{"compound": "SrCr3(BO3)4", "space_group": "R32", "method": "r²SCAN+U", "bulk resistivity times mean free path along the axis where the product is largest [×10⁻¹⁶ Ω m²]": 106, "spin polarisation of the current [%]": 100}
{"compound": "tetragonal Pd4 Sn6 Sr1", "space_group": "I-42m", "method": "r2SCAN meta-GGA", "average Bader charge of Sr [e]": 1.39, "average Bader charge of Pd [e]": -0.67, "average Bader charge of Sn [e]": 0.22}
{"compound": "rhombohedral Al3 La2 Pt1", "space_group": "R-3m", "method": "r2SCAN meta-GGA", "imaginary part of the interband dielectric function at 0.5 eV": 52, "imaginary part of the interband dielectric function at 0.75 eV": 57, "imaginary part of the interband dielectric function at 1 eV": 52, "imaginary part of the interband dielectric function at 1.25 eV": 41, "imaginary part of the interband dielectric function at 1.5 eV": 30, "imaginary part of the interband dielectric function at 2 eV": 22}
{"compound": "tetragonal Al1 Pt5 Ti4", "space_group": "P4/mmm", "method": "r2SCAN meta-GGA", "reflectivity for light of wavelength 450 nm [%]": 49, "reflectivity for light of wavelength 550 nm [%]": 53, "reflectivity for light of wavelength 633 nm [%]": 55, "reflectivity for light of wavelength 650 nm [%]": 55}
{"compound": "orthorhombic Al2 Ni1 Pt3", "space_group": "Cmmm", "method": "r2SCAN meta-GGA", "mean imaginary dielectric constant ε₂ due to interband transitions at wavelengths of 800 to 2500 nm": 35}
{"compound": "cubic Fe4 Mg1 Ta1", "space_group": "F-43m", "method": "r2SCAN meta-GGA", "CIE 1976 lightness": 80, "redness (a*)": -2, "CIELAB b*": 5, "chroma C*": 6}
{"compound": "tetragonal Mn1 N1 Ti1 V1", "space_group": "I4mm", "method": "r2SCAN meta-GGA", "nitrogen 2p occupation number per atom": 4.2, "centroid of the occupied N 2p PDOS (EF = 0) [eV]": -5.70}
{"compound": "rhombohedral S2 Y3", "space_group": "R-3c", "method": "r2SCAN meta-GGA", "EFG Vzz (Y) [×10²¹ V/m²]": 3.64, "EFG asymmetry parameter η at the Y site": 0.79, "EFG Vzz (S) [×10²¹ V/m²]": -1.40, "EFG asymmetry parameter η at the S site": 0.00, "magnitude of the S quadrupole coupling constant [MHz]": 2.35, "highest pure quadrupole resonance frequency of sulfur [MHz]": 1.18}
{"compound": "trigonal Br7 Nb3 Se1", "space_group": "P3m1", "method": "r²SCAN with spin–orbit coupling", "spin-orbit-induced spin splitting in the valence band [meV]": 4, "magnitude of the conduction-band spin splitting [meV]": 4, "linear spin-splitting coefficient of the conduction band [eV Å]": 0.05}
{"compound": "monoclinic C11H12N2O2", "space_group": "P2_1", "method": "HSE06 hybrid DFT", "calculated E_gap [eV]": 4.62}
{"compound": "monoclinic H6 Mn1 O6 Ra2", "space_group": "P2_1/c", "method": "r²SCAN+U", "E_f [eV atom⁻¹]": -1.79}
{"compound": "hexagonal GST124", "method": "r²SCAN+rVV10", "effective mass of conduction electrons within the a–b plane [m₀]": 0.11, "electron m* (∥ c) [m₀]": 0.42}
{"compound": "tetragonal Ag1 Pt12 Zn3", "space_group": "P4/mmm", "method": "r2SCAN meta-GGA", "plasma energy ħω_p [eV]": 5.21, "rms Fermi velocity ⟨v_F²⟩^(1/2) [×10⁵ m/s]": 4.36, "ρλ [×10⁻¹⁶ Ω m²]": 8.82, "ωp,min [eV]": 5.05, "largest principal value of ωp [eV]": 5.29, "ρλ along the most favorable axis [×10⁻¹⁶ Ω m²]": 8.45}
{"compound": "triclinic C16H16N2O3S", "space_group": "P-1", "method": "r²SCAN+rVV10", "nitrogen 2p occupation number per atom": 3.7, "centroid of the occupied N 2p PDOS (E_VBM = 0) [eV]": -6.42, "sulfur 3p occupation number per atom": 4.4, "centroid of the occupied S 3p PDOS (E_VBM = 0) [eV]": -1.41}
{"compound": "orthorhombic Ni1 Pd3 Te2", "space_group": "Ibam", "method": "r2SCAN meta-GGA", "CIE 1976 lightness": 73, "redness (a*)": 7, "CIELAB b*": 6, "chroma C*": 9}
{"compound": "monoclinic Ag2 Cu1 Zn4", "space_group": "C2/m", "method": "r2SCAN meta-GGA", "N(EF) [per eV per atom]": 0.26}